Calculated properties

r²SCAN molecular dynamics predicts that the recoil ejection of F from the surface of H-passivated Si(100)-2×1 (one H on every dimer atom) after an uptake of 0.8 HF/nm² (7.33 eV F recoil perpendicular to and away from the surface, outermost site, 1 F–Si surface bond, cell area 1.18 nm², 0 K, one run) has a net upward shift of the fluorine atom 6.47 fs into the trajectory of 0.54 Å, a net upward shift of the fluorine atom 13.98 fs into the trajectory of 1.06 Å, a net upward shift of the fluorine atom 22.8 fs into the trajectory of 1.57 Å, a net upward shift of the fluorine atom 33.3 fs into the trajectory of 2.06 Å, a net upward shift of the fluorine atom 45.3 fs into the trajectory of 2.53 Å and a net upward shift of the fluorine atom 60.3 fs into the trajectory of 3.05 Å.

r²SCAN molecular dynamics gives the recoil ejection of F from the surface of surface obtained by adding 1.2 F atoms per nm² to bare W(110) (individual trajectory of fluorine recoiling perpendicularly outward from the very top of the slab, initial kinetic energy 5.294 eV, 2 F–W bonds to the surface, 0 K, 0.85 nm² cell) (remark: the fragment may still share charge with the slab where its flight was stopped) a net upward shift of the fluorine atom 7.59 fs into the trajectory of 0.54 Å, a net upward shift of the fluorine atom 16.44 fs into the trajectory of 1.07 Å, a net upward shift of the fluorine atom 25.37 fs into the trajectory of 1.51 Å, a net upward shift of the fluorine atom 38.54 fs into the trajectory of 2.04 Å and a net upward shift of the fluorine atom 54.14 fs into the trajectory of 2.57 Å.